DFT results

crystal & system & functional & remark & initial-state In 1s core-level binding energy shift relative to the In average in the defect-free film [eV] & initial-state In 1s core-level binding energy shift relative to the same atom in the defect-free structure [eV] \\
\hline
a-InGaZnO$_{4}$ (cooling rate 3 K/ps) & In atom (with a share of the trapped electrons; neighbours O at 2.11, 2.26, 2.28 and 2.52 Å; nearest metal Ga at 2.64 Å; 2.87 Å from the defect) at interstitial H (charge -1; as a hydroxyl; nearest metals Ga at 2.4 Å, Ga at 2.4 Å, In at 2.6 Å, In at 2.7 Å and In at 2.9 Å) & DFT (r2SCAN) & not checked against measurements; a learned potential made the glass; metals trap two of the electrons, and in HSE06 such forms are almost never as stable as charge +1; without the cell's charged background, about 0.2 eV higher per unit of positive charge; with the core hole its sign may differ & 0.15 & 0.17 \\